Simulation summary

1. ordered Hf$_{0.5}$Zr$_{0.5}$O$_2$ (space group #65), lithium interstitial defect ($\mathrm{Li_{i}}$): HSE06 (remark: this charge state isn't settled) d$_{min}$(Li–O), q = +1 1.87 Å, d$_{min}$(Li–O), q = -1 1.84 Å